DFT results

1. hydroxylated m-HfO2(001) slab with 7.6 bridge-bonded OH per nm² of surface, surface Hf atom (bonded to 6 O, and to Cl of the adsorbate; 1.1 Å below the adsorbate-free surface's top heavy atom; one of 2 alike) beside intact adsorbed HfCl4, adsorbate coverage of 0.95 per nm²: PBEsol ΔSCF on r2SCAN+rVV10 geometries (remark: its lab check passed, but had no case like this; partly dissociated, with a bond stretched by over 18%; less sure for a transition metal in a compound) Hf 4f7/2 chemical shift referenced to the substrate's own Hf 4f7/2 line -0.05 eV